We ran r2SCAN on Mn1 Pt4 (I4/m) and found that its unsigned on-site spin magnetic moment (Mn, w/ SOC) is 4.05 Bohr magnetons.
We ran r2SCAN on Cm5Nb2O12 (C2/m) and found that its magnitude of the Cm spin magnetic moment with spin-orbit coupling is 6.22 Bohr magnetons and its unsigned on-site spin magnetic moment (Nb, w/ SOC) is 0.19 Bohr magnetons.